{"formula": "GaAs", "case": "oxygen replacing arsenic, charge +1, C3v symmetry", "xc": "RPBE at r2SCAN's lattice", "mean bond length d_O–Ga from the defect O to its 3 nearest Ga atoms (64-atom host supercell, 1×1×1 k-mesh) [Å]": 2.045}